[WC] MnHg3Se4 [P-43m, no. 215], opposite spins on successive (110) layers (remark: doubtful: it includes the strain energy of another functional's geometry): energy relative to the FM-initialized state = -21.85 meV per Mn atom
[PET-OMat-S (machine-learned potential)] YPd2 [Fd-3m, no. 227]: ΔHf = -0.8 eV atom⁻¹
[r²SCAN+D4] C6H5BrN2 [P-1, no. 2], at 1 GPa (remark: doubtful): hole effective mass mh* harmonically averaged over directions = 5.118 m_0
[r2SCAN meta-GGA] Pt3AgCu4 [Pmm2, no. 25]: distance from Cu to its farthest first-shell neighbor = 2.817 angstrom
[BEEF-vdW] TiGeO4 [I-4], -0.75% biaxial strain in the (001) plane (remark: doubtful): hole effective mass mh* harmonically averaged over directions = 3.214 m_0
[WC] TaFePt2 [I4/mmm, no. 139], UUD spin structure: total magnetic moment per atom = 0.2 μB per atom
[DFT (PBEsol)] Fe8Sn [I4/mmm, no. 139]: volume per atom = 12 A^3/atom
[DFT (PBEsol)] AuSnBi [P-43m]: frequency of the lowest Γ-point optical mode (negative values denote imaginary frequencies) = 44.09 cm⁻¹